Simulation summary

When Mg7Gd6Cu16 (space group Fm-3m) is calculated with PBE+U, the formation energy is -0.15 eV per atom.
When GdCo2GeSi (space group No. 107) is calculated with MACE-MPA-0 (machine-learned potential), the formation energy is -0.71 eV per atom.
When Mg3S2Se (space group No. 156) is calculated with r2SCAN, the formation energy is -1.59 eV per atom.
We ran PBE on Ho3CdNiS7 (space group No. 173) and found that its formation energy is -1.58 eV per atom.